DFT results

Formula & Space group & System & Functional & Remark & Result \\
\hline
LaZr2NbO8 & I-4 & neutral La interstitial, 24-atom cell, from the pure elements & vdW-DF3-opt2 & doubtful: it includes the strain energy of another functional's geometry & formation energy E_f 3.20 eV \\
CoAu₂In₂ & P3m1, trigonal & - & DFT-r2SCAN & - & density of states N(E) averaged over approximately E_F ± 0.4 eV 0.514 states/eV per atom; spin polarisation in the vicinity of the Fermi level -39.41 %; largest atomic spin magnetic moment 1.734 μB \\
K₄BeP₂ & R3̄m, rhombohedral & Ge at the P position, 1 in 14 & DFT-PBEsol & - & M_tot per cell 1 μB; largest atomic spin magnetic moment 0.148 μB \\
ordered In₀.₂₅Al₀.₇₅P₀.₅Sb₀.₅ & P3m1, trigonal & - & DFT-HSE06 & - & mean atomic volume 26.1 Å^3/atom \\
HP-clinoenstatite MgSiO₃ & - & Ga at the Mg position (site 1 of 2), 1 in 12 & DFT-PBEsol & doubtful: the moment doesn't fit the electron count, so bands are partly filled on this k-mesh & M_tot per cell 0.889 μB; largest atomic spin magnetic moment 0.235 μB \\
CsO4Br & I41/amd & (001) surface, 11.1 Å film & r2SCAN+D3(BJ) & - & conduction band minimum below the vacuum level 3.28 eV \\
Cd₄AsSe₂I & I4̄2m, tetragonal & (100) slab, 15.6 Å film & HISS & - & theoretical electronic band gap 1.94 eV \\
CaSc₂In₉ & P4/mmm, tetragonal & neutral In-site vacancy (site 2 of 4), 24-atom cell, from the pure elements & r2SCAN+D3(BJ)-ATM & doubtful & formation energy E_f 0.93 eV \\
MgZnC2N4 & P2/m & - & vdW-DF2 & - & m_e* 0.53 m_0 \\
PtCl₂Br₂ & P1̄, triclinic & Te at the Br position, 1 in 14 & DFT-PBEsol & - & M_tot per cell 1 μB; largest atomic spin magnetic moment 0.813 μB \\
ordered Rb₀.₅K₀.₅PbAs & P3m1, trigonal & - & DFT-HSE06 & - & theoretical max. energy gap near E_F 0.656 eV; theoretical electronic gap between occupied and empty levels 0.656 eV \\
La3RhNi2Sn3 & - & (10-10) film, about 13 Å thick (on the ordered crystal's own axes), with Y for the outermost La & DFT-r2SCAN & - & density of states N(E) averaged over approximately E_F ± 0.2 eV 0.513 states/eV per atom \\
Cd4ZnHgS4Se2 & Cm & - & MACE-MPA-0 (machine-learned potential) & - & transverse wave speed c_T in a polycrystalline solid 1.736 km s⁻¹; Θ_D (elastic) 194.8 K \\
Ti₄SiN₂ & Cmcm, orthorhombic & - & PET-OMAD-S (machine-learned potential) & - & mean atomic volume 11.8 Å^3/atom \\
hexagonal Ga₂S₃ & P6₁, hexagonal & Se at the S position (site 1 of 3), 1 in 18 & r2SCAN+D4 & doubtful: it includes the strain energy of another functional's geometry & ΔE_sub 0.37 eV \\
ordered Zr₀.₅Ti₀.₅TaSi₄ & Pmm2, orthorhombic & Mn at the Ti position, 1 in 4 & DFT-PBEsol & - & ΔE_sub 1.94 eV \\
lacunar spinel Nb₄GaS₈ & - & neutral S-site vacancy (4-fold site), 26-atom cell & DFT (LDA) & - & density of states N(E) averaged over approximately E_F ± 0.4 eV 0.434 states/eV per atom \\
Ti₄VGe₃ & I4/mcm, tetragonal & (101) slab, 11.1 Å film & SevenNet-0 (machine-learned potential) & - & E_surf 1.70 J m⁻² \\
GdRhSi & Pnma, orthorhombic & (110) slab, 7.3 Å film & optPBE-vdW & - & work function 3.74 eV \\
Hf₂VS₄Te₂ & - & nanosheet & vdW-DF2 & - & work function 5.62 eV \\
Y6Al2N & Fm-3m & - & DFT (LDA) & - & density of states N(E) averaged over approximately E_F ± 0.4 eV 0.760 states/eV per atom \\
Ag₇Cu & I4/mmm, tetragonal & neutral O interstitial defect, 32-atom cell & BEEF-vdW & - & density of states N(E) averaged over approximately E_F ± 0.4 eV 0.273 states/eV per atom \\
Pt₅NiGe₄ & Amm2, orthorhombic & neutral Pt-site vacancy (site 3 of 3), 30-atom cell, from the pure elements & DFT-HSE06 & doubtful: it includes the strain energy of another functional's geometry & formation energy E_f 1.40 eV \\
Mg₃Ir₂CuIn₃ & P6̄2m, hexagonal & (101̄0) slab, 13.2 Å film & PET-MAD-S 1.6 (machine-learned potential) & - & E_surf 1.39 J m⁻² \\